DFT results

We ran PET-OMat-S (machine-learned potential) on Y₃AgO (space group P4/mbm) and found that its elastic constant C44 is 34.27 GPa, its Poisson's ratio (Hill average) is 0.308, its longitudinal speed of sound in a polycrystal is 4.490 km/s, its transverse speed of sound in a polycrystal is 2.364 km/s and its elastic Debye temperature is 282.8 K.
We ran PET-OMAD-S (machine-learned potential) on CaAu₄Ag₂ (space group I4/mmm) and found that its elastic constant C44 is 17.65 GPa, its Poisson's ratio (Hill average) is 0.377, its longitudinal speed of sound in a polycrystal is 3.323 km/s, its transverse speed of sound in a polycrystal is 1.479 km/s and its elastic Debye temperature is 186.6 K.
When La₂YAlO₆ (space group R3̄) is calculated with SevenNet-0 (machine-learned potential), the elastic constant C44 is 39.01 GPa, the Poisson's ratio (Hill average) is 0.336, the longitudinal speed of sound in a polycrystal is 5.704 km/s, the transverse speed of sound in a polycrystal is 2.837 km/s and the elastic Debye temperature is 398.9 K.
We ran EAM (force field) on CoNi₅Al (space group I4mm) (remark: doubtful: it relaxed to a cell whose proportions differ from the given one's by over 8%) and found that its elastic constant C44 is 69.15 GPa, its Poisson's ratio (Hill average) is 0.293, its longitudinal speed of sound in a polycrystal is 4.976 km/s, its transverse speed of sound in a polycrystal is 2.690 km/s and its elastic Debye temperature is 394.3 K.
We ran PET-OMat-S (machine-learned potential) on NiAlAsSe (space group R3m) and found that its elastic constant C44 is 11.70 GPa, its Poisson's ratio (Hill average) is 0.376, its longitudinal speed of sound in a polycrystal is 4.484 km/s, its transverse speed of sound in a polycrystal is 2.001 km/s and its elastic Debye temperature is 243.6 K.
When La2Pd3CuSi4 (space group P-4m2) is calculated with PET-OMAD-S (machine-learned potential), the elastic constant C44 is 54.55 GPa, the Poisson's ratio (Hill average) is 0.337, the longitudinal speed of sound in a polycrystal is 4.905 km/s, the transverse speed of sound in a polycrystal is 2.435 km/s and the elastic Debye temperature is 312.7 K.
We ran SevenNet-0 (machine-learned potential) on Ba₂AlAgO₄ (space group P4/mmm) and found that its elastic constant C44 is 25.07 GPa, its Poisson's ratio (Hill average) is 0.303, its longitudinal speed of sound in a polycrystal is 4.568 km/s, its transverse speed of sound in a polycrystal is 2.427 km/s and its elastic Debye temperature is 318.1 K.
When ZrPd₅Ga (space group P4/mmm) is calculated with PET-OMat-S (machine-learned potential), the elastic constant C44 is 75.42 GPa, the Poisson's ratio (Hill average) is 0.317, the longitudinal speed of sound in a polycrystal is 4.794 km/s, the transverse speed of sound in a polycrystal is 2.483 km/s and the elastic Debye temperature is 325.0 K.
When SrCoSb (space group P63/mmc) (on the lattice of SrPdSb) is calculated with SevenNet-0 (machine-learned potential), the elastic constant C44 is 18.65 GPa, the Poisson's ratio (Hill average) is 0.270, the longitudinal speed of sound in a polycrystal is 3.286 km/s, the transverse speed of sound in a polycrystal is 1.844 km/s and the elastic Debye temperature is 201.9 K.
When ZnSnBi2 (space group P4/mmm) is calculated with PET-OMat-S (machine-learned potential), the elastic constant C44 is 1.96 GPa and the Poisson's ratio (Hill average) is 0.442.
When Mn₃HgS₂Se₂ (space group R3m) is calculated with SevenNet-0 (machine-learned potential), the elastic constant C44 is 10.96 GPa, the Poisson's ratio (Hill average) is 0.389, the longitudinal speed of sound in a polycrystal is 3.796 km/s, the transverse speed of sound in a polycrystal is 1.619 km/s and the elastic Debye temperature is 185.1 K.
We ran LDA+U on ScCr₂AlO₆ (space group R3) and found that its elastic constant C44 is 133.8 GPa, its largest spin moment on one atom is 2.586 μB, its Poisson's ratio (Hill average) is 0.292, its longitudinal speed of sound in a polycrystal is 9.072 km/s, its transverse speed of sound in a polycrystal is 4.915 km/s and its elastic Debye temperature is 769.5 K.
We ran PBEsol on InMn₄NiSe₈ (space group F4̄3m) and found that its elastic constant C44 is 27.82 GPa, its largest spin moment on one atom is 3.435 μB, its Poisson's ratio (Hill average) is 0.319, its longitudinal speed of sound in a polycrystal is 3.638 km/s, its transverse speed of sound in a polycrystal is 1.874 km/s and its elastic Debye temperature is 228.9 K.
We ran PET-OMat-S (machine-learned potential) on Ti₄Ir₂Co (space group R3̄m) and found that its elastic constant C44 is 51.20 GPa, its Poisson's ratio (Hill average) is 0.360, its longitudinal speed of sound in a polycrystal is 5.030 km/s, its transverse speed of sound in a polycrystal is 2.349 km/s and its elastic Debye temperature is 312.7 K.
We ran SevenNet-0 (machine-learned potential) on Mn₂IrRh₂PtAl₂ (space group P4̄m2) and found that its elastic constant C44 is 50.83 GPa, its Poisson's ratio (Hill average) is 0.453, its longitudinal speed of sound in a polycrystal is 4.584 km/s, its transverse speed of sound in a polycrystal is 1.345 km/s and its elastic Debye temperature is 188.8 K.
When NiGaSi₂O₆ (space group R3) is calculated with CHGNet 0.3.0 (machine-learned potential), the elastic constant C44 is 95.21 GPa, the Poisson's ratio (Hill average) is 0.301, the longitudinal speed of sound in a polycrystal is 8.137 km/s, the transverse speed of sound in a polycrystal is 4.343 km/s and the elastic Debye temperature is 699.3 K.